First-principles data

Hg2MgSe3 [Imm2], Nd substitutional on Hg, at the chemical potential limit most favorable to the defect
functional: r²SCAN+rVV10 with HSE06 band edges
formation energy with Fermi level at valence band top (charge +1): 0.35 eV
formation energy with Fermi level at valence band top (charge 0): 1.32 eV